Calculated properties

## LaEu<sub>3</sub>Al<sub>8</sub> (space group R3m)
r2SCAN meta-GGA results
total magnetic moment per atom: 0.60 Bohr magnetons per atom

## K3CeAc2Se6 (space group C2/m)
r²SCAN+rVV10 results
total magnetic moment per atom: 0.08 Bohr magnetons per atom

## Ag2TcF8 (space group C2/m)
r²SCAN+rVV10 results
total magnetic moment per atom: 0.09 Bohr magnetons per atom

## CaLa<sub>3</sub>Ir (space group P-1)
r2SCAN meta-GGA results
total magnetic moment per atom: 0.09 Bohr magnetons per atom